First-principles data

According to PBE, LaIn3 (space group Pm-3m) (remark: doubtful) has an average Fermi velocity of 5.941 10⁵ m/s.
At the r²SCAN+rVV10 level, Ni<sub>3</sub>Pt (space group Pm-3m, cubic) (fixed MnNi<sub>3</sub> cell) (remark: doubtful) shows an average Fermi velocity of 2.625 10⁵ m/s.